{"compound": "Si solute at a Σ27 [11̄0](115) symmetric tilt GB in FCC Cu", "system": "one solute per 1.00 nm² of boundary area", "method": "r2SCAN", "remark": "this method missed its lab check", "segregation energy at the most stable site, relative to a substitutional site in bulk Cu (negative = favorable segregation) [eV]": -0.13}